According to WC, InGaScAlSe6 (space group R3) (remark: doubtful) has a mean electron effective mass of 0.15 m_e.
According to LDA, MnFeNi6 (space group P4/mmm) (-1.6% biaxial strain in the (001) plane) has a volume of 10.2 Å³/atom.
At the PBE level, CuGeO2 (space group Cmc21) (-2% biaxial strain in the (001) plane) shows a volume of 11.9 Å³/atom.
According to optB86b-vdW, ordered Sn0.75Si0.25C (space group P-43m) (remark: without LO-TO splitting) has a highest zone-center phonon frequency of 682 cm-1.
At the CHGNet 0.3.0 (machine-learned potential) level, GaAl2P3 (space group Cm) (+3% uniaxial strain along [001]) shows a volume of 21.0 Å³/atom.
At the GFN1-xTB (tight binding) level, ordered Ge0.2Si0.8C (space group Cm) shows a lowest optical phonon at the zone centre (negative if imaginary) of 184.4 cm⁻¹.
At the RPBE level, Na3As-type sodium antimonide ((0001) in-plane biaxial strain of +1.6%) shows an energy relative to the unstrained cell of 1.587 meV/atom and a mean in-plane stress, positive in tension of 0.751 GPa.
At the PBE level, Nb2S3Se (space group P3m1) (remark: doubtful: it includes the strain energy of another functional's geometry) shows a formation energy of -1.04 eV/atom.